First-principles data

compound	symmetry	case	method	remark	net spin on all the B atoms [electrons]	net spin on all the Cu atoms [electrons]	net spin on all the O atoms [electrons]	net spin on all the Si atoms [electrons]
alpha-quartz O₂Si	P3₂21	B atom occupying a Si lattice site adjacent to Cu at an interstitial site, -1 charge state, S = 1/2, symmetry close to C2	DD-PBE0 on HSE06 geometries	this charge is never the stable one	0.00	0.33	0.42	0.25